DFT results

Task: estimate the r2SCAN, with independent particles result for Mo1 N3 Re4 (P-6m2).
Answer: film extinction coefficient at 365 nm 2.52 and index of refraction of the film at 365 nm 3.92

Q: What does r2SCAN+U, with independent particles give for epsilon-titanium monoxide?
A: The film extinction coefficient at 365 nm is 2.63 and the index of refraction of the film at 365 nm is 2.06.

Task: estimate the r2SCAN, with independent particles result for Ag2 Bi1 Li3 Na1 Sb1 (P-4m2).
Answer: film extinction coefficient at 365 nm 2.95 and index of refraction of the film at 365 nm 3.41

Task: estimate the r2SCAN+rVV10 with the gap of HSE06, with independent particles result for Ca1 Pb4 Se5 (I4/m).
Answer: film extinction coefficient at 365 nm 3.49 and index of refraction of the film at 365 nm 3.96

Q: What does r2SCAN, with independent particles give for Be1 Cu1 Si3 (R3m)?
A: The film extinction coefficient at 365 nm is 2.07 and the index of refraction of the film at 365 nm is 4.09.

Task: estimate the r2SCAN, with independent particles result for O4 Pd3 Sr1 (Pm-3n).
Answer: film extinction coefficient at 365 nm 1.55 and index of refraction of the film at 365 nm 1.89

Task: estimate the r2SCAN, with independent particles result for Ge6 Hg1 Sb2 Si1 (I-4m2).
Answer: film extinction coefficient at 365 nm 2.66 and index of refraction of the film at 365 nm 3.84

Task: estimate the r2SCAN, with independent particles result for As1 Ba1 Sb1 (P2<sub>1</sub>/m).
Answer: film extinction coefficient at 365 nm 1.83 and index of refraction of the film at 365 nm 2.47